We ran r2SCAN meta-GGA on the carbon-scandium pair (C$_\text{i}$–Sc$_\text{Si}$) in 4H-CSi [P6$_{3}$mc, hexagonal] (4H polytype, charge 0, Cs symmetry, local vibrational mode: the only one, mainly a stretch of C-C) and found that its share of the mode's kinetic energy (on the defect's C) is 0.54, its share of the mode's kinetic energy (on a C 1.30 Å from the defect's C) is 0.46 and its angle of the motion from the c axis (for the defect's C) is 89 degrees.

When the reaction Cu(hfac)2(g) + Al(CH3CH(CH2)CH3)3(g) → CuAl(s) + 2 Hhfac(g) + 1/2 CH3CH(CH3)CH3(g) + 5/2 CH3C(CH2)CH3(g) (Hhfac: hexafluoroacetylacetone (enol), hfac: hexafluoroacetylacetonate) is calculated with rev-vdW-DF2 (remark: this method missed its lab check, putting depositions too far uphill), the electronic reaction energy is -0.12 eV, the reaction free energy with each gas at 1 bar (200 °C) is -2.67 eV, the reaction free energy with each gas at 1 bar (300 °C) is -3.16 eV and the reaction free energy with each gas at 1 bar (400 °C) is -3.64 eV.

We ran HSE06-D3(BJ) on the band of the O-H stretch of OH bonded to Si (one mode per cell) at the reacting site before the step O-SiMe3* + SiCl4 → O-SiCl3* + SiMe3Cl (earlier: SiMe3(NMe2) binds at O-H and loses NMe2 as HNMe2) on (101)-oriented alpha-cristobalite SiO$_{2}$ with 4.9 Q3 Si-OH surface sites per nm² (1.6 nm² supercell) and found that its mean length of the stretching bonds is 0.959 Å.

We ran r2SCAN+rVV10 on a C atom (in C4H10AlO; bonded to H, O and 2 C) of the adsorbed product of the step AlMe2(OiPr) → AlMe(OiPr)* + Me* on bare Ir(111) surface (0.98 nm⁻² coverage) (remark: the product may have lower forms) and found that its bond length C-H is 1.11 Å, its bond length C-O is 1.44 Å, its bond length C-C is 1.51 Å and its height above the adsorbate-free surface's top heavy atom is 3.0 Å.

We ran rev-vdW-DF2 on Zr in place of one Si atom in the top plane of the Ni/Si-terminated NiSi(010) surface (axes b < a < c) (remark: this method missed its lab check on pure metals) and found that its substitution energy (Zr taken from solid Zr, Si returned to solid Si) is -0.32 eV and its segregation energy (from the like site 5.0 Å deep, negative if this site is favored) is -1.24 eV.

We ran DD-r2SCAN on the vacancy-hafnium pair (V$_\text{N}$–Hf$_\text{Si}$) in β-N$_{4}$Si$_{3}$ (N sublattice position coordinated by 3 Si atoms, mean separation 1.73 Å, total spin magnetization 1 μB (charge state +2), 0 μB (charge state +1)) (remark: one charge is never the lowest (negative U); one vibration describes it poorly; from an extrapolated curve; such values missed their lab check) and found that its Huang Rhys factor (charge +2, from the geometry of charge +1) is 51.

We ran HISS on hydrogen interstitial (H_i) in a-In-Sn-Zn-O with In:Sn:Zn = 4:1:1 (average over samples) (remark: a learned potential made the glass; not checked against measurements; some of its traps are shallow in r2SCAN, and may ionise in a larger cell) and found that its transition level below conduction band (+1/-1, between each charge's most stable site) is -0.70 eV.

When a Zn atom (neighbours O at 1.99, 2.03, 2.04 and 2.21 Å; H at 1.66 Å; nearest metal In at 2.99 Å; 1.66 Å from the defect) at an O vacancy holding one H (charge -1; as H on metal; the missing O was bonded to 3 In and 1 Zn; nearest metals In at 1.6 Å, In at 2.0 Å, Zn at 2.1 Å, In at 2.7 Å and In at 3.4 Å) in In-Ga-Zn oxide (amorphous, 5:1:3 metal atomic ratio) is calculated with LAK ΔSCF on r2SCAN geometries (remark: not checked against measurements; a learned potential made the glass; it may ionize in a larger cell; metals trap two of the electrons, and in HSE06 such forms are almost never as stable as charge +1; without the cell's charged background, about 0.2 eV higher per unit of positive charge), the core-level Zn 2p binding-energy shift (relative to its element's mean in the defect-free film) is -0.29 eV.